Calculated properties

- IrSi [Pnma], I interstitial (I$_{\mathrm{i}}$), another low-energy configuration, substitutional I on the Si sublattice with the ejected Si left off-lattice, I with 6 Ir and 3 Si neighbors and 0.13 Å from the closest Si site of the perfect crystal: r2SCAN Bader charge of I 0.32 e, Bader volume of I 18.7 Å³